Calculated properties

* Ti2AlO (P63/mmc): HSE06 density of states within about 0.4 eV of the Fermi energy 0.457 states/eV per atom
* Zn2SeS (P-4m2), 4 + 4 superlattice: HSE06 volume 21.5 Å^3/atom